Calculated properties

1. TaW3Si8 [P4/mmm]: r2SCAN mean atomic volume 13.7 A^3/atom
2. Mg6B14O26(SO4) [R3]: r2SCAN mean atomic volume 8.9 A^3/atom